Computed values

transition-state theory on rev-vdW-DF2//r2SCAN+rVV10 (no better than guessing on published processes) run on bare Mo(110) versus hydroxylated hexagonal La2O3(0001), with 10.0 OH per nm², initial uptake of MoF6 with no inhibitor, gas-phase precursor at a pressure of 10 Pa (remark: this method missed its lab check on sticking probabilities; first steps on ideal surfaces, not a film's selectivity; the slab has a lower form; this approach missed its lab check on selectivity; uptake on La2O3 may be too high; uptake on Mo(110) may be too high) finished: orders of magnitude by which uptake on Mo(110) is faster than on La2O3 at 250 °C = 0.0, orders of magnitude by which uptake on Mo(110) is faster than on La2O3 at 400 °C = 0.0, orders of magnitude by which uptake on Mo(110) is faster than on La2O3 at 550 °C = 0.0